Calculated properties

Task: estimate the r2SCAN meta-GGA result for CaIr2Y2 (P4/mbm).
Answer: DOS at EF with SOC 0.50 per eV per atom and spin-orbit-corrected cohesive energy E_coh 5.21 eV/atom